{"compound": "intermetallic MnIn", "space_group": "P6/mmm", "method": "HISS", "volume [Å³ per atom]": 23.4}
{"compound": "Mg2ScSn", "space_group": "P4/mmm", "system": "at 6 GPa", "method": "PBEsol", "volume [Å³ per atom]": 19.5}
{"compound": "sodium tin hydride NaSnH", "space_group": "Ama2", "method": "PBEsol", "volume [Å³ per atom]": 21.0}
{"compound": "In₂Al₂PBi₃", "space_group": "P3m1", "method": "SOGGA", "volume [Å³ per atom]": 31.2}